First-principles data

1. aragonite CaCO3 (Pnma), fluorine atom occupying an oxygen lattice site, 4c site (0.1, 0.25, 0.58), most favorable growth conditions for this defect: r²SCAN with HSE06 band edges (remark: further charges may be stable) defect formation energy ΔH_D,q (q = +1, E_F = E_V) -0.97 eV
2. InAsS3 (Cmc21), vacant sulfur site, 4a site, fractional coordinates 0, 0.08, 0.34, growth limit where the defect forms most readily: r²SCAN+rVV10 with HSE06 band edges defect formation energy ΔH_D,q (q = +1, E_F = E_V) 0.81 eV
3. Mg2SiO4 (P-3m1), nitrogen atom occupying an oxygen lattice site, 2d (1/3, 2/3, z) with z = 0.73, growth limit where the defect's ΔH_f is lowest: r²SCAN with HSE06 band edges defect formation energy ΔH_D,q (q = 0, E_F = E_V) 2.85 eV, defect formation energy ΔH_D,q (q = -1, E_F = E_V) 5.63 eV
4. Pb4ZrTi3O12 (I4mm), antisite lead on the zirconium sublattice, growth conditions most conducive to defect formation: r²SCAN with HSE06 band edges defect formation energy ΔH_D,q (q = 0, E_F = E_V) 0.84 eV